Computed values

formula; space group; system; theory; result
L10 CuNi; -; -; PBEsol; volume 10.8 Å³/atom
ScGe2SbTe5; P3m1; neutral antimony-site vacancy, supercell of 36 atoms; r²SCAN+rVV10; largest spin moment on one atom 0.076 μB
NbTa2N3; P3; neutral nitrogen-site vacancy (next to 2 Nb and 3 Ta), supercell of 36 atoms; r2SCAN; "mean outward shift of the defect site's first shell of neighbours -0.014 Å; largest shift of a host atom 0.072 Å"
MoSiC2; P63mc; (11-20) surface, 7.7 Å film; PBEsol; work function 4.68 eV